Computed values

- OH-terminated α-cristobalite SiO<sub>2</sub>(101) (single silanols, 4.9 nm⁻²), ordered monolayer of the aminosilane C10H16F9NSi (O-H* + R-SiMe2(NMe2) → O-SiMe2R* + HNMe2, R = 1H,1H,2H,2H-perfluorohexyl), 2.45 molecules per square nanometre, with 2 in the computational cell: rev-vdW-DF2 (remark: not checked against measurements) reaction energy per molecule (from the uncoated surface and the gas, negative if favourable) -1.11 eV, reaction energy per area (from the uncoated surface and the gas, negative if favourable) -2.7 eV/nm²